Calculated properties

When Ba4Zr3O10 (I4/mmm) (at a pressure of 4 GPa) is calculated with rigid-ion Morse (force field), the average volume per atom is 15.3 A^3/atom.